{"compound": "InSnCl3", "space_group": "#161", "method": "r2SCAN+rVV10", "splitting of the top two valence bands [eV]": 0.00}
{"compound": "LuTaO4", "space_group": "#14", "method": "r²SCAN", "splitting of the top two valence bands [eV]": 0.00}
{"compound": "YBO3", "space_group": "Ama2", "method": "r²SCAN", "splitting of the top two valence bands [eV]": 0.18}
{"compound": "Li3ErY2Te6", "space_group": "#12", "method": "r2SCAN+rVV10", "splitting of the top two valence bands [eV]": 0.00}
{"compound": "Cs2Rb3TlCl6", "space_group": "#12", "method": "r2SCAN+rVV10", "splitting of the top two valence bands [eV]": 0.60}
{"compound": "C20H22Cl2N2O6PdS2", "space_group": "P-1", "method": "r2SCAN+rVV10", "splitting of the top two valence bands [eV]": 0.24}
{"compound": "BaZnOSe", "space_group": "#156", "method": "r²SCAN", "splitting of the top two valence bands [eV]": 0.00}
{"compound": "AcIrH4", "space_group": "C2/c", "method": "r²SCAN", "splitting of the top two valence bands [eV]": 0.13}